{"formula": "2×1 Si(001) surface (clean except at the reaction site)", "case": "band of the antisymmetric Si-H stretch of SiH2 bonded to two Si (one mode per cell) at the reacting site before the step SiH2* → Si* + H2(g) (bridging the two atoms of one dimer (Si and Si)), simulation cell of 2.4 nm²", "xc": "r²SCAN+rVV10", "mean length of the stretching bonds [Å]": 1.482, "Cartesian force constant between the bond's two atoms (along the bond) [eV/Å²]": 17.0}
{"formula": "gas-phase ion-pair formation e⁻ + tBu-dad → (CH3)3CNCH⁺ + (CH3)3CNCH⁻ + e⁻", "case": "parent molecule: 1,4-di-tert-butyl-1,4-diazabutadiene", "xc": "r²SCAN-D4//ωB97X-D3(BJ)", "remark": "not checked against measurements", "thermochemical threshold energy at 0 K [eV]": 9.26}
{"formula": "Si dangling bond (backed by two N and one O) near the interface of SiO2 on Si3N4", "case": "at a depth of 0.7 Å in amorphous Si3N4 from interface 2", "xc": "HSE06", "remark": "one site in one model; this method missed its lab check", "isotropic Si-29 hyperfine coupling of the atom with the most spin (charge state 0) [MHz]": -1103.6}
{"formula": "GaMe3 adsorbed on fluorinated rutile TiO2(110), with 5.2 terminal F and 5.2 bridging F per nm²", "case": "coverage 0.87 per nm², intact", "xc": "r²SCAN+rVV10", "remark": "the gap nearly closes, so it's sensitive to the cell and method; the surface is metastable, as it has a lower form; at best metastable, as a reacted form is lower in r2SCAN+rVV10", "deformation energy of the surface [eV]": 0.02, "deformation energy of the adsorbate [eV]": 0.02, "interaction energy of the deformed adsorbate and surface [eV]": -0.45, "nonlocal dispersion term of the adsorption energy [eV]": -0.30}